First-principles data

TaW2Ge (P4/nmm) was studied in r2SCAN meta-GGA, where its density ρ equals 15.96 g/cm³, its signed distance to the hull of all other phases (positive above) equals 122 meV/atom, its cohesive energy (E_coh) equals 6.99 eV per atom and its density of states at the Fermi energy equals 0.33 per eV per atom.
V8Si9As7 (P4mm) was studied in r2SCAN meta-GGA, where its density ρ equals 5.79 g/cm³, its signed distance to the hull of all other phases (positive above) equals 30 meV/atom, its cohesive energy (E_coh) equals 4.58 eV per atom and its density of states at the Fermi energy equals 0.28 per eV per atom.
ordered Ba0.5Sr0.5TiSiO5 (Pc) was studied in r2SCAN meta-GGA, where its density ρ equals 4.40 g/cm³, its signed distance to the hull of all other phases (positive above) equals 42 meV/atom and its cohesive energy (E_coh) equals 6.45 eV per atom.
Within r2SCAN meta-GGA, CsCuThTe3 (Cmcm) is found to have a density ρ of 6.03 g/cm³ and a cohesive energy (E_coh) of 4.10 eV per atom.